{"compound": "Ru2CoCuAl2(1 1 0) surface", "space_group": "P4/mmm", "system": "8.2 Å slab", "method": "DFT-LDA", "E_vac − E_F [eV]": 4.9}
{"compound": "ZnP2(0 1 0) surface", "space_group": "Pna21", "system": "10.2 Å slab", "method": "BEEF-vdW", "E_vac − E_F [eV]": 4.9}
{"compound": "PdSnSe3", "system": "P substituting for Se (next to 3 Pd) in a sheet, 1 in 12", "method": "GGA-PBEsol", "E_vac − E_F [eV]": 5.2}
{"compound": "AlB2P2As", "system": "(100)-oriented film, ≈9-Å-thick layer, indices in the ordered crystal's lattice basis", "method": "HSE", "remark": "doubtful", "E_vac − E_F [eV]": 5.0}
{"compound": "YPdBi2", "space_group": "P4/nmm", "system": "(100) surface, 9.2 Å film", "method": "vdW-DF3-opt2", "E_vac − E_F [eV]": 4.0}
{"compound": "Sr2Sn2Bi", "system": "(110) film, about 9 Å thick (on the ordered crystal's own axes), with Cd for the outermost Sn", "method": "HSE", "E_vac − E_F [eV]": 2.6}
{"compound": "Zr2Nb", "system": "(100) film, about 8 Å thick, with Ta for the outermost Nb", "method": "GGA-PBEsol", "E_vac − E_F [eV]": 3.4}
{"compound": "Pt3Ni2Au(1 1 0) surface", "space_group": "P4/mmm", "system": "7.7 Å slab", "method": "GGA-PBEsol", "E_vac − E_F [eV]": 5.4}
{"compound": "Co3GaAl2", "space_group": "P4/mmm", "system": "(110) surface, 6.0 Å film", "method": "HSE", "E_vac − E_F [eV]": 4.7}
{"compound": "ZrIrCuAl(1 1 0) surface", "space_group": "F-43m", "system": "8.9 Å slab", "method": "r²SCAN", "E_vac − E_F [eV]": 3.9}
{"compound": "CaMg2Cu2", "space_group": "C2/m", "system": "(001) surface, 10.0 Å film", "method": "r²SCAN", "E_vac − E_F [eV]": 3.3}
{"compound": "Cr5Al(1 1 0) surface", "space_group": "P4/mmm", "system": "6.1 Å slab", "method": "r²SCAN", "remark": "doubtful", "E_vac − E_F [eV]": 4.7}